Computed values

Within transition-state theory on optB88-vdW//r2SCAN+rVV10 (no better than guessing on published processes), the initial uptake of tetrakis(tert-butoxo)hafnium after the inhibitor acetylacetone (enol) (100 Pa; a full layer wherever it stays) on bare Cu(111) vs. a-HfO₂ (6.7 OH/nm²) (p_precursor = 10 Pa) (remark: r2SCAN+rVV10 missed its lab check on sticking probabilities; first steps on ideal surfaces, not a film's selectivity; one patch of a glass that a learned potential made; the limits are for a further step that takes 1 s or no time; this approach missed its lab check on selectivity; uptake on Cu(111) may be too high; uptake on HfO2 may be too low) is found to have a lower limit of log10 r_uptake(Cu(111)) − log10 r_uptake(HfO₂) at 150 °C of 37.2, a lower limit of log10 r_uptake(Cu(111)) − log10 r_uptake(HfO₂) at 250 °C of 28.8, a lower limit of log10 r_uptake(Cu(111)) − log10 r_uptake(HfO₂) at 350 °C of 23.0, an upper bound for the uptake rate on Cu(111) relative to that on HfO₂, as log10, at 150 °C of 47.4, an upper bound for the uptake rate on Cu(111) relative to that on HfO₂, as log10, at 250 °C of 40.1 and an upper bound for the uptake rate on Cu(111) relative to that on HfO₂, as log10, at 350 °C of 34.3.